First-principles data

amorphous InGaZnO4 of low density (5.53 g/cm³), O vacancy (charge +1; the missing O was bonded to 1 In, 1 Ga and 2 Zn; nearest metals Ga at 1.8 Å, Zn at 2.0 Å, In at 2.3 Å, Zn at 2.6 Å and Ga at 3.5 Å) by LAK on r2SCAN geometries (remark: not checked against measurements; a learned potential made the glass; this form is never the stable one in HSE06) → standard deviation of the whole ESR pattern from In, Ga and H hyperfine splittings 49.9 mT, standard deviation of the whole ESR pattern from In, Ga and H hyperfine splittings (without the nucleus that adds most) 35.4 mT, participation ratio of the spin (as a share of a cell of about 170 atoms) 0.077